Calculated properties

We ran r²SCAN-D4//ωB97X-D3(BJ) on the gas-phase dissociative ionization e⁻ + C2HF5 → CHF2CF2⁺ + F + 2 e⁻ (parent molecule: pentafluoroethane) and found that its thermochemical threshold energy at 0 K is 14.20 eV. When the gas-phase dissociative ionization e⁻ + Pt(cod) → Pt⁺ + cod + 2 e⁻ (cod: 1,5-cyclooctadiene) is calculated with PBE0-D3(BJ)//ωB97X-D3(BJ) (remark: not checked against measurements; includes a large, rough spin-orbit shift), the thermochemical threshold energy at 0 K is 11.51 eV. When dissociative attachment of a free electron to an isolated WF molecule producing W and F⁻ is calculated with PBE0-D3(BJ)//ωB97X-D3(BJ) (remark: not checked against measurements; a ground state's spin is unsure), the thermochemical threshold energy at 0 K is 2.03 eV. When the gas-phase dissociative ionization e⁻ + BH(NEt2) → BH + NEt2⁺ (rearranged) + 2 e⁻ is calculated with CCSD(T)//ωB97X-D3(BJ) (remark: not checked against measurements), the thermochemical threshold energy at 0 K is 9.61 eV. We ran ωB97M-V//ωB97X-D3(BJ) on the gas-phase dissociative ionization e⁻ + RhCp(CO)(CNMe) → RhCp(CO)⁺ + CNMe + 2 e⁻ (CNMe: methyl isocyanide) (remark: not checked against measurements) and found that its thermochemical threshold energy at 0 K is 8.94 eV. We ran r²SCAN-D4//ωB97X-D3(BJ) on the gas-phase ion-pair formation e⁻ + TiF2(NH3) → TiF(NH3)⁺ + F⁻ + e⁻ (remark: not checked against measurements) and found that its thermochemical threshold energy at 0 K is 9.32 eV. We ran CCSD(T)//ωB97X-D3(BJ) on the gas-phase dissociative ionization e⁻ + SO2Br → SO2⁺ + Br + 2 e⁻ (remark: not checked against measurements) and found that its thermochemical threshold energy at 0 K is 12.20 eV. When dissociative electron capture by gaseous SiI3 to give SiI2⁻ and atomic iodine is calculated with B2GP-PLYP-D3(BJ)//ωB97X-D3(BJ) (remark: not checked against measurements), the thermochemical threshold energy at 0 K is -0.11 eV. We ran ωB97M-V//ωB97X-D3(BJ) on the gas-phase electron–RuOF3 collision process yielding the RuF3⁺ fragment ion, a neutral O atom and 2 free electrons (remark: not checked against measurements; a ground state's spin is unsure) and found that its thermochemical threshold energy at 0 K is 14.44 eV. When the dipolar dissociation (DD) channel e⁻ + SbHCl2 → H⁻ + [SbCl2]⁺ + e⁻ (gas phase) is calculated with ωB97M-V//ωB97X-D3(BJ) (remark: not checked against measurements), the thermochemical threshold energy at 0 K is 10.14 eV. We ran B2GP-PLYP-D3(BJ)//ωB97X-D3(BJ) on the gas-phase dissociative ionization e⁻ + W(CO)2(NO) → W(CO)(NO) + CO⁺ + 2 e⁻ (remark: not checked against measurements; spin-contaminated) and found that its thermochemical threshold energy at 0 K is 16.53 eV. When the gas-phase electron–RhCl2Br collision process yielding the RhClBr⁺ fragment ion, a neutral Cl atom and 2 free electrons is calculated with B2GP-PLYP-D3(BJ)//ωB97X-D3(BJ) (remark: not checked against measurements; a ground state's spin is unsure; spin-contaminated), the thermochemical threshold energy at 0 K is 12.13 eV. We ran CCSD(T)//ωB97X-D3(BJ) on the dipolar dissociation (DD) channel e⁻ + CaH2 → H⁻ + [CaH]⁺ + e⁻ (gas phase) (remark: not checked against measurements) and found that its thermochemical threshold energy at 0 K is 7.54 eV. When the gas-phase ion-pair formation e⁻ + SnCl(NH2) → SnCl⁺ + NH2⁻ + e⁻ is calculated with B2GP-PLYP-D3(BJ)//ωB97X-D3(BJ) (remark: not checked against measurements), the thermochemical threshold energy at 0 K is 9.74 eV. When the dipolar dissociation (DD) channel e⁻ + GeBr2I2 → I⁻ + [GeBr2I]⁺ + e⁻ (gas phase) is calculated with PBE0-D3(BJ)//ωB97X-D3(BJ) (remark: not checked against measurements), the thermochemical threshold energy at 0 K is 7.34 eV. When the gas-phase ion-pair formation e⁻ + AsHBr → AsH⁺ + Br⁻ + e⁻ is calculated with PBE0-D3(BJ)//ωB97X-D3(BJ) (remark: not checked against measurements), the thermochemical threshold energy at 0 K is 9.06 eV.